vanadium selenide V₃Se₄ [C2/m], (40-1) slab, outermost layer Se, subsurface VSe (out of VSe₂) and V
functional: r2SCAN
WF: 5.44 eV

(101)-oriented intermetallic VRhZn surface [P4/nmm], outermost layer VZn, subsurface 2 Rh
functional: r2SCAN
WF: 4.10 eV

(100)-oriented intermetallic Li₂₃Sr₆ surface [Fm-3m], outermost layer 4 Li, subsurface 4 Li and Sr and, on the other side, outermost layer Li₃Sr₄, subsurface 4 Li
functional: r2SCAN
mean surface energy γ: 0.44 J/m^2
mean tensile surface stress τ (in-plane average): 0.3 N/m

silver copper sulfide AgCuS [Pnma], (001) slab, outermost layer S, subsurface Ag, from the bulk band edges
functional: HSE06
E_vac − E_CBM: 4.65 eV